| Compound | Space group | System | Functional | Result |
|---|---|---|---|---|
| CdCNi3 | Pm-3m, No. 221 | cell parameters taken from MgCNi3 | PBE | density of states N(E) averaged over approximately EF ± 0.2 eV 0.800 states/eV per atom; maximum site-projected spin moment 0.000 μ_B |
| NiAs-type nickel bismuthide | - | - | SCAN | density of states N(E) averaged over approximately EF ± 0.2 eV 0.592 states/eV per atom; mean magnitude of the group velocity on the Fermi surface 6.453 10⁵ m/s |
| Al2V | P6/mmm, No. 191 | - | WC | density of states N(E) averaged over approximately EF ± 0.2 eV 0.926 states/eV per atom; mean magnitude of the group velocity on the Fermi surface 2.411 10⁵ m/s |
| Cu2TaTi | Pmmm, No. 47 | - | r²SCAN | density of states N(E) averaged over approximately EF ± 0.2 eV 0.865 states/eV per atom; mean magnitude of the group velocity on the Fermi surface 4.005 10⁵ m/s; G_VRH 55.32 GPa; Hill Young's modulus EH 149.2 GPa; Drude ħω_p (rms average over x, y and z) 5.967 eV; direction-averaged ρλ 7.176 10⁻¹⁶ Ω m² |